First-principles data

| crystal | space group | functional | result |
|---|---|---|---|
| Bi2O3 | Pbcn | r²SCAN | electron DOS mass mde 0.61 m0; effective density of states at the conduction band edge at 300 K 1.2e+19 cm^-3; gap to the next-higher conduction band 0.39 eV; hole effective mass 1.8 m0; m*_DOS,h 3.5 m0; VB effective density of states at 300 K 1.6e+20 cm^-3 |
| K2CaThO4 | No. 10 | r²SCAN | me* 0.73 m0 |
| FrRb2At3 | No. 164 | r2SCAN with spin–orbit coupling | SOC-corrected r2SCAN band gap 2.69 eV |
| Fr4ZnAs2 | No. 166 | r2SCAN+rVV10 shifted to the HSE06 gap | zero-frequency electronic refractive index 2.41; ε_inf 5.80; 589 nm refractive index 3.09; zero-frequency electronic birefringence Δn(0) 0.235; birefringence value (Δn) at λ = 589 nm 0.247; absorption threshold for vertical transitions at α = 1 μm⁻¹ 1.92 eV |
| Ag3AmF8 | No. 12 | HSE06 | calculated bandgap 0.88 eV |
| Na2ZnH4 | No. 62 | r2SCAN shifted to the HSE06 gap | zero-frequency electronic refractive index 1.77; ε_inf 3.12; 589 nm refractive index 1.82; zero-frequency electronic birefringence Δn(0) 0.015; birefringence value (Δn) at λ = 589 nm 0.017; reciprocal dispersive power 22 |
| Sr2Zn3As2O2 | I4/mmm | GW (G0W0 from r2SCAN) | calculated min. direct gap 1.77 eV; Z_VBM 0.78; quasiparticle residue at the bottom of the conduction band 0.80; bandgap calculated with spin–orbit coupling (SOC) 1.62 eV; calculated lowest direct energy gap with spin–orbit effects 1.68 eV |
| Ti2Fe2RhPtGa2 | No. 115 | r²SCAN | total magnetic moment per atom 0.00 μB per atom |
| Tl2NpTa3O12 | No. 166 | r2SCAN with spin–orbit coupling | spin splitting of the valence band 0.00 meV; k-linear spin-splitting coefficient of the valence band 0.00 eV Å; spin splitting of the conduction band 0.00 meV; CB spin-splitting coefficient α 0.00 eV Å |
| AgAu4Zn3 | No. 139 | r²SCAN | real dielectric function ε1(633 nm) -16; imaginary permittivity ε″ at 633 nm 9.1 |
| Co5RuTe12 | No. 12 | r2SCAN+rVV10 | cell volume per atom 23.3 Å³/atom |
| YRuIn4 | No. 51 | r²SCAN | ΔHf -0.38 eV/atom |
| Ti4VIn3 | P4/mmm | r²SCAN | minimum Ti–V interatomic distance 2.64 Å; minimum Ti–In interatomic distance 2.95 Å |
| CsRbCdH4 | No. 63 | r²SCAN | electron DOS mass mde 0.58 m0; effective density of states at the conduction band edge at 300 K 1.1e+19 cm^-3; gap to the next-higher conduction band 0.43 eV; hole effective mass 1.5 m0; m*_DOS,h 1.4 m0; VB effective density of states at 300 K 4.3e+19 cm^-3 |
| Cs2Pb(OH)6 | No. 148 | r2SCAN shifted to the HSE06 gap | absorption threshold for vertical transitions at α = 1 μm⁻¹ 4.11 eV; calculated offset of the absorption onset above the band gap 0.26 eV; absorption threshold for vertical transitions at α = 10 μm⁻¹ 4.83 eV; α_dir(589 nm) 0.00 per μm; maximum theoretical PV efficiency for a 0.5-micrometer-thick absorber (direct absorption only) 0.0 % |
| Sc2Zn15Ga2 | No. 166 | r²SCAN | magnitude of the Ga quadrupole coupling constant 29.3 MHz; highest pure quadrupole resonance frequency of gallium 14.7 MHz |
| MnNi6Ga | No. 123 | r²SCAN | 11 component of the elastic stiffness tensor in Voigt notation 264 GPa; 12 component of the elastic stiffness tensor in Voigt notation 154 GPa; 13 component of the elastic stiffness tensor in Voigt notation 161 GPa; 33 component of the elastic stiffness tensor in Voigt notation 258 GPa; 44 component of the elastic stiffness tensor in Voigt notation 136 GPa; 66 component of the elastic stiffness tensor in Voigt notation 134 GPa |
| RbZn2NpBr8 | No. 148 | r2SCAN+rVV10 shifted to the HSE06 gap | absorption threshold for vertical transitions at α = 1 μm⁻¹ 4.67 eV; calculated offset of the absorption onset above the band gap 0.87 eV; absorption threshold for vertical transitions at α = 10 μm⁻¹ 4.83 eV; α_dir(589 nm) 0.00 per μm; maximum theoretical PV efficiency for a 0.5-micrometer-thick absorber (direct absorption only) 0.0 % |
| Ta2PtSe4S2 | No. 12 | r2SCAN+rVV10 | minimum Pt–Se interatomic distance 2.45 Å; minimum Ta–S interatomic distance 2.49 Å |
| Ag2Au8Bi | No. 12 | r²SCAN | maximum ρλ over the transport axes 19.7 ×10⁻¹⁶ Ω m² |
| InAsSe | No. 62 | r2SCAN+rVV10 | average Bader volume of In 20.7 Å³; average Bader volume of As 27.4 Å³; average Bader volume of Se 32.1 Å³ |
| RbTl4Br5 | No. 71 | r2SCAN+rVV10 | cell volume per atom 36.7 Å³/atom |
| LaPtAl6 | No. 123 | r²SCAN | dip position in the reflection spectrum 460 nm; R at the reflectance dip 55 % |
| Ni(IO3)2·4H2O | No. 14 | r2SCAN+rVV10 | pressure derivative of the band gap -41.6 meV/GPa; calculated volume deformation potential of the band gap aV 1.06 eV; calculated direct band gap deformation potential ∂Eg,dir/∂ln V 1.09 eV; logarithmic volume derivative of the magnetic moment -0.01; K 25.6 GPa |
| CoAlOsO6 | No. 163 | HSE06 | calculated bandgap 0.18 eV |
| Y2Ga2GeSi | Amm2 | r²SCAN | ΔHf -0.64 eV/atom |
| Mg2CuAu | No. 225 | r²SCAN | real dielectric function ε1(633 nm) -23; imaginary permittivity ε″ at 633 nm 25 |
| TiSn2V3(PO4)6 | P1 | r2SCAN+U | me* 21.00 m0 |
| CeTeO5 | No. 15 | r2SCAN shifted to the HSE06 gap | RI at 589 nm (along b) 2.05; real part of the refractive index for E ∥ c at 589 nm 2.07; refractive index at 589 nm normal to the bc plane 2.30 |
| CdGeIrO6 | No. 163 | r²SCAN | hole effective mass mh* in the (001) plane 3.5 m0; mh* along c 3.4 m0 |
| NiRh2 | No. 129 | r²SCAN | 3d orbital population per Ni atom (occupied states) 8.7; Ni 3d-band center vs. EF (occupied states) -2.28 eV; 4d orbital population per Rh atom (occupied states) 8.2; Rh 4d-band center vs. EF (occupied states) -3.13 eV |
| YMn4B | No. 191 | r²SCAN | 4d orbital population per Y atom (occupied states) 2.2; Y 4d-band center vs. EF (occupied states) -2.19 eV; 3d orbital population per Mn atom (occupied states) 5.7; Mn 3d-band center vs. EF (occupied states) -2.72 eV; 2p orbital population per B atom (occupied states) 2.8; B 2p-band center vs. EF (occupied states) -3.47 eV |